Ti$_{3}$Pd$_{5}$ (P4/mmm, no. 123) (P = 20 GPa) was studied in DFT-r2SCAN, where its unit cell dimension a equals 3.175 angstrom, its lattice constant c equals 11.13 angstrom, its calculated density equals 10.01 g/cc, its mean nearest-neighbour (NN) spacing equals 2.589 angstrom, its shortest Ti–X distance (X in the first shell) equals 2.542 angstrom and its longest Ti bond length in the first coordination shell equals 3.175 angstrom. Experiment gives Ti3Pd5 (tetragonal tP8, P4/mmm) at ambient pressure a = 3.263, c = 11.436 Å.
SnIn2GeP4 (Fmm2) was studied in DFT-r2SCAN, where its unit cell dimension a equals 7.960 angstrom, its unit-cell parameter b equals 9.393 angstrom, its lattice constant c equals 10.29 angstrom, its calculated density equals 4.704 g/cc, its mean nearest-neighbour (NN) spacing equals 2.435 angstrom and its shortest Ge–X distance (X in the first shell) equals 2.330 angstrom.
Within DFT-PBEsol, Np$_{2}$Te$_{5}$ (P4$_{2}$/nmc, no. 137) is found to have a unit cell dimension a of 5.933 angstrom, a lattice constant c of 10.97 angstrom, a calculated density of 9.563 g/cc, a mean nearest-neighbour (NN) spacing of 2.993 angstrom, a shortest Te–X distance (X in the first shell) of 2.897 angstrom and a longest Te bond length in the first coordination shell of 3.353 angstrom.
Within DFT-HSE06, BeCdZnSe$_{3}$ (Imm2, no. 44) (ε_[010] = -1.2%, uniaxial) is found to have a unit cell dimension a of 3.952 angstrom, a unit-cell parameter b of 3.904 angstrom, a lattice constant c of 17.55 angstrom, a calculated density of 5.198 g/cc, a mean nearest-neighbour (NN) spacing of 2.397 angstrom and a shortest Be–X distance (X in the first shell) of 2.290 angstrom.
Fe$_{9}$CoPt$_{2}$ (C2/m, no. 12) ((001) biaxial strain, ε = +3%) was studied in DFT-PBEsol, where its unit cell dimension a equals 8.430 angstrom, its unit-cell parameter b equals 5.937 angstrom, its lattice constant c equals 6.340 angstrom, its calculated density equals 10.56 g/cc, its mean nearest-neighbour (NN) spacing equals 2.449 angstrom and its shortest Fe–X distance (X in the first shell) equals 2.396 angstrom.
Within HSE06+D3, C$_{13}$H$_{10}$N$_{4}$Te$_{5}$ (C2, no. 5) ((010) biaxial strain, ε = +0.75%) is found to have a unit cell dimension a of 19.61 angstrom, a unit-cell parameter b of 6.727 angstrom, a lattice constant c of 7.978 angstrom, a calculated density of 2.912 g/cc, a mean nearest-neighbour (NN) spacing of 1.295 angstrom and a shortest C–X distance (X in the first shell) of 1.082 angstrom.
Ru$_{3}$Ni (P6$_{3}$/mmc, no. 194) (P = 8 GPa) was studied in DFT-PBEsol, where its unit cell dimension a equals 5.238 angstrom, its lattice constant c equals 4.154 angstrom, its calculated density equals 12.18 g/cc, its mean nearest-neighbour (NN) spacing equals 2.548 angstrom and its ⟨d$_{NN}$⟩ (Ru site, 12-fold coordination) equals 2.598 angstrom.
KRbCu$_{2}$C$_{4}$ (P4/mmm, no. 123) was studied in DFT-r2SCAN, where its unit cell dimension a equals 4.395 angstrom, its lattice constant c equals 19.66 angstrom, its calculated density equals 2.622 g/cc and its mean nearest-neighbour (NN) spacing equals 1.874 angstrom.
Ag2CuSn (P3m1) was studied in DFT-r2SCAN, where its unit cell dimension a equals 3.076 angstrom, its lattice constant c equals 8.837 angstrom, its calculated density equals 9.126 g/cc and its mean nearest-neighbour (NN) spacing equals 2.738 angstrom.
Within DFT-r2SCAN, La$_{3}$SnN$_{2}$ (I4/mmm, no. 139) is found to have a unit cell dimension a of 4.891 angstrom, a lattice constant c of 12.35 angstrom, a calculated density of 6.333 g/cc and a mean nearest-neighbour (NN) spacing of 2.628 angstrom.
SbNi$_{2}$GaO$_{6}$ (R3, no. 146) was studied in DFT-r2SCAN, where its unit cell dimension a equals 5.100 angstrom, its lattice constant c equals 13.65 angstrom, its calculated density equals 6.558 g/cc and its mean nearest-neighbour (NN) spacing equals 1.966 angstrom.
Within DFT-HSE06, GaAlPAs (Pmm2) is found to have a unit cell dimension a of 3.940 angstrom, a unit-cell parameter b of 3.940 angstrom, a lattice constant c of 5.569 angstrom, a calculated density of 3.891 g/cc and a mean nearest-neighbour (NN) spacing of 2.398 angstrom.